Simulation summary

- strontium ruthenium oxide (SrRu₂O₄) (space group No. 62): r2SCAN maximum on-site magnetic moment 0.53 Bohr magnetons, Js 0.00 T, lowest energy among non-FM spin configurations, referenced to FM -3 meV per magnetic atom
- intermetallic NbCrSn₄ (space group No. 22): PBEsol maximum on-site magnetic moment 1.41 Bohr magnetons, Js 0.00 T, spin polarization ratio at the Fermi energy (absolute value) 0.00 %, lowest energy among non-FM spin configurations, referenced to FM -20 meV per magnetic atom
- hexagonal MnNiGe (space group No. 194): r2SCAN maximum on-site magnetic moment 3.76 Bohr magnetons, Js 0.00 T, spin polarization ratio at the Fermi energy (absolute value) 0.00 %, lowest energy among non-FM spin configurations, referenced to FM -17 meV per magnetic atom
- VAsO₃ (space group No. 62): r2SCAN+U maximum on-site magnetic moment 1.60 Bohr magnetons, Js 0.43 T, lowest energy among non-FM spin configurations, referenced to FM 1 meV per magnetic atom
- Cd₄MnFe₄Al₆S₂₀ (space group No. 5): r2SCAN maximum on-site magnetic moment 4.18 Bohr magnetons, Js 0.07 T, lowest energy among non-FM spin configurations, referenced to FM -388 meV per magnetic atom
- SrMn2PtTe6 (space group Pm): r2SCAN maximum on-site magnetic moment 4.24 Bohr magnetons, Js 0.00 T, spin polarization ratio at the Fermi energy (absolute value) 7 %, lowest energy among non-FM spin configurations, referenced to FM -337 meV per magnetic atom
- intermetallic ZrNbMn₄ (space group No. 216): PBEsol maximum on-site magnetic moment 0.75 Bohr magnetons, Js 0.41 T, spin polarization ratio at the Fermi energy (absolute value) 12 %, lowest energy among non-FM spin configurations, referenced to FM 14 meV per magnetic atom
- Ti₆MnC₆N (space group No. 148): r2SCAN maximum on-site magnetic moment 2.42 Bohr magnetons, Js 0.00 T, spin polarization ratio at the Fermi energy (absolute value) 0.00 %, lowest energy among non-FM spin configurations, referenced to FM -38 meV per magnetic atom
- zinc chromium nitride (Zn₅Cr₂N₇) (space group No. 9): r2SCAN maximum on-site magnetic moment 0.66 Bohr magnetons, Js 0.07 T, spin polarization ratio at the Fermi energy (absolute value) 100 %, lowest energy among non-FM spin configurations, referenced to FM 9 meV per magnetic atom
- lanthanum gold ruthenium oxide (LaAuRuO₄) (space group No. 26): r2SCAN+U maximum on-site magnetic moment 1.51 Bohr magnetons, Js 0.00 T, spin polarization ratio at the Fermi energy (absolute value) 0.00 %, lowest energy among non-FM spin configurations, referenced to FM -95 meV per magnetic atom
- beryllium nickel chromium oxide (BeNiCr₂O₅) (space group No. 55): r2SCAN maximum on-site magnetic moment 2.42 Bohr magnetons, Js 0.00 T, lowest energy among non-FM spin configurations, referenced to FM -16 meV per magnetic atom
- Li₂V₂P₆O₁₈·14H₂O (space group No. 1): r2SCAN+U (remark: the magnetic order is undecided) maximum on-site magnetic moment 2.29 Bohr magnetons, Js 0.11 T, lowest energy among non-FM spin configurations, referenced to FM 0.0 meV per magnetic atom
- Ba₂Sr₄ReTc₅O₁₈ (space group No. 139): HSE06 maximum on-site magnetic moment 1.57 Bohr magnetons, Js 0.00 T
- barium lanthanum manganese oxide (BaLa₂MnO₆) (space group No. 4): r2SCAN+U maximum on-site magnetic moment 2.59 Bohr magnetons, Js 0.00 T, lowest energy among non-FM spin configurations, referenced to FM -1 meV per magnetic atom
- SbSiTe₄ (space group No. 147): r2SCAN+rVV10 (remark: the magnetic order is undecided) maximum on-site magnetic moment 0.35 Bohr magnetons, Js 0.02 T, spin polarization ratio at the Fermi energy (absolute value) 17 %, lowest energy among non-FM spin configurations, referenced to FM 2 meV per magnetic atom
- chromium germanide (Cr₂Ge) (space group No. 63): r2SCAN maximum on-site magnetic moment 3.29 Bohr magnetons, Js 0.00 T, spin polarization ratio at the Fermi energy (absolute value) 0.00 %
- barium strontium arsenide (BaSr₅As₃) (space group No. 148): r2SCAN (remark: the magnetic order is undecided) maximum on-site magnetic moment 0.12 Bohr magnetons, Js 0.05 T, spin polarization ratio at the Fermi energy (absolute value) 58 %
- bismuth nickel sulfide (Bi₂Ni₂S₅) (space group No. 143): r2SCAN+rVV10 maximum on-site magnetic moment 1.21 Bohr magnetons, Js 0.00 T, spin polarization ratio at the Fermi energy (absolute value) 100 %
- CsRuO₃(ClO₃) (space group No. 166): r2SCAN maximum on-site magnetic moment 0.05 Bohr magnetons, Js 0.02 T, spin polarization ratio at the Fermi energy (absolute value) 72 %, lowest energy among non-FM spin configurations, referenced to FM 7 meV per magnetic atom
- Ir₂SiO₆ (space group No. 193): r2SCAN (remark: the magnetic order is undecided) maximum on-site magnetic moment 0.54 Bohr magnetons, Js 0.00 T, spin polarization ratio at the Fermi energy (absolute value) 0.00 %, lowest energy among non-FM spin configurations, referenced to FM 0.0 meV per magnetic atom
- yttrium vanadium telluride (Y₂VTe₅) (space group No. 12): r2SCAN+rVV10 (remark: the magnetic order is undecided) maximum on-site magnetic moment 1.84 Bohr magnetons, Js 0.00 T, spin polarization ratio at the Fermi energy (absolute value) 0.00 %, lowest energy among non-FM spin configurations, referenced to FM -2 meV per magnetic atom
- intermetallic TiTaBi₂ (space group No. 100): r2SCAN+rVV10 maximum on-site magnetic moment 1.20 Bohr magnetons, Js 0.00 T, spin polarization ratio at the Fermi energy (absolute value) 6 %
- BaLaAgFeO₅ (space group No. 129): r2SCAN+U maximum on-site magnetic moment 3.60 Bohr magnetons, Js 0.00 T, spin polarization ratio at the Fermi energy (absolute value) 0.00 %, lowest energy among non-FM spin configurations, referenced to FM -6 meV per magnetic atom
- bismuth ruthenium oxide (BiRuO₅) (space group No. 2): r2SCAN+rVV10 maximum on-site magnetic moment 0.28 Bohr magnetons, Js 0.00 T, lowest energy among non-FM spin configurations, referenced to FM -14 meV per magnetic atom